DFT results

## MnAu4Ag in P4/mmm, Ni substituting for Mn, 1 in 4
r²SCAN results
remark: not the ground state
substitutional energy: 1.21 eV

## trigonal MoN (molybdenum mononitride) in P31c, Hf-on-Mo substitution (site 1 of 2), sublattice concentration 1/24
r2SCAN+SOC results
remark: doubtful: it includes the strain energy of another functional's geometry
substitutional energy: -2.06 eV

## hexagonal Al1 Ni2 Ti1 in P6_3/mmc, Zn-on-Al substitution, sublattice concentration 1/8
PET-MAD-S 1.6 (machine-learned potential) results
substitutional energy: 0.92 eV

## pyrite-type platinum dinitride, Au-on-Pt substitution, sublattice concentration 1/8
GGA-PBEsol results
substitutional energy: 2.80 eV

## PbCd3SSe3 in Pmm2, Cu substituting for Pb, 1 in 4
GGA-PBEsol results
substitutional energy: 0.34 eV

## TaNbV2N4 in P-6m2, C substituting for N (next to 3 Ta and 3 V), 1 in 16
HSE06 results
substitutional energy: 1.44 eV

## Mg2CdZnSe4 in P3m1, Al substituting for Cd, 1 in 4
r2SCAN+D3(BJ) results
substitutional energy: 0.87 eV

## triclinic Mo4 S2 Se3 Te3 in P1, Bi-on-Te substitution (site 2 of 3), sublattice concentration 1/6
LDA results
remark: doubtful: it includes the strain energy of another functional's geometry
substitutional energy: 1.23 eV

## vysotskite (PdS) in P42/m, Li substituting for Pd (site 3 of 3), 1 in 16
GAM results
remark: doubtful: it includes the strain energy of another functional's geometry
substitutional energy: -0.55 eV

## tetragonal Au4 Sc5 Zr1 in P4/mmm, Zn-on-Au substitution (site 2 of 2), sublattice concentration 1/16
rev-vdW-DF2 results
remark: doubtful: it includes the strain energy of another functional's geometry
substitutional energy: 0.86 eV

## tetragonal PdSe (palladium monoselenide) in P4_2/m, Ge-on-Se substitution, sublattice concentration 1/16
r²SCAN results
substitutional energy: 1.12 eV

## monoclinic Mo3 S2 Se6 Ti1 in Cm, N-on-S substitution (next to 3 Mo), sublattice concentration 1/4
rVV10 results
substitutional energy: 1.75 eV

## CaMn2SnO6 in R3, In substituting for Sn, 1 in 4
r²SCAN results
substitutional energy: 0.24 eV

## cubic Sn1 Ti3 in Pm-3m, Cu-on-Ti substitution, sublattice concentration 1/24
r²SCAN results
substitutional energy: 0.46 eV

## SrTiVO5 in C2/c, La substituting for Sr, 1 in 4
HSE06 results
remark: doubtful: it includes the strain energy of another functional's geometry
substitutional energy: -0.80 eV

## orthorhombic C1 Hf2 N1 Zr2 in Cmmm, O-on-N substitution, sublattice concentration 1/4
r2SCAN+D3(BJ) results
substitutional energy: -1.72 eV

## Pt12AuSb3 in P4/mmm, Fe substituting for Pt (site 1 of 5), 1 in 24
MACE-MPA-0 (machine-learned potential) results
substitutional energy: -0.21 eV

## cubic Cu3N (cuprous nitride) in Pm-3m, Nb-on-Cu substitution, sublattice concentration 1/24
HSE06 results
remark: doubtful: the run may have ended in a false, metastable or unconverged electronic or spin state
substitutional energy: 2.15 eV

## hexagonal P1 Te1 Y2 in P6_3/mmc, Sc-on-Y substitution, sublattice concentration 1/16
PET-OMat-S (machine-learned potential) results
substitutional energy: 0.52 eV

## chalcopyrite AgGaSe2 in I-42d, Cu substituting for Ag, 1 in 10
r2SCAN+SOC results
remark: doubtful: it includes the strain energy of another functional's geometry
substitutional energy: 0.01 eV

## NaHgPbSb in F-43m, Sn substituting for Sb, 1 in 8
r2SCAN+rVV10 results
remark: doubtful
substitutional energy: 0.50 eV

## orthorhombic Ge4 Si3 Sn3 in Imm2, Ga-on-Sn substitution (site 2 of 3), sublattice concentration 1/9
r²SCAN results
substitutional energy: -0.08 eV

## monoclinic Cd4 Hg1 O5 in C2/m, Cl-on-O substitution (next to 6 Cd), sublattice concentration 1/15
MACE-MPA-0 (machine-learned potential) results
substitutional energy: 0.96 eV

## trigonal Pt3 Se8 Sn1 in P-3m1, Nb-on-Pt substitution (site 1 of 2), sublattice concentration 1/9
HSE06+D3(BJ) results
substitutional energy: 0.03 eV

## tetragonal Bi1 Ca2 O1 Sb1 Sr2 in I4mm, As-on-Bi substitution, sublattice concentration 1/5
r²SCAN results
substitutional energy: -0.61 eV

## monoclinic Ba1 P3 in C2/m, As-on-P substitution (3-fold site), sublattice concentration 1/24
GGA-PBEsol results
substitutional energy: 0.32 eV

## CsCl-type CaHg in Pm-3m, Ag-on-Hg substitution, sublattice concentration 1/16
r²SCAN results
substitutional energy: 0.67 eV

## hexagonal KICl2 (potassium iododichloride) in P6_3/mmc, Ba-on-K substitution, sublattice concentration 1/8
GGA-PBEsol results
substitutional energy: -1.17 eV

## orthorhombic Ca5 Hg3 in Fmmm, Ga-on-Hg substitution (9-fold site), sublattice concentration 1/12
HSE06 results
remark: doubtful: it includes the strain energy of another functional's geometry
substitutional energy: 0.31 eV

## tetragonal Cl4 Fe1 Pd1 in I-4, Cr-on-Fe substitution, sublattice concentration 1/4
LDA results
remark: doubtful: it includes the strain energy of another functional's geometry
substitutional energy: 0.36 eV

## trigonal Al3 Pt2 Y1 in P-3m1, Zn-on-Al substitution, sublattice concentration 1/27
optB86b-vdW results
remark: doubtful: it includes the strain energy of another functional's geometry
substitutional energy: 0.51 eV

## cubic In1 Ni4 Zr1 in F-43m, Co-on-Ni substitution, sublattice concentration 1/16
GGA-PBEsol results
substitutional energy: 0.28 eV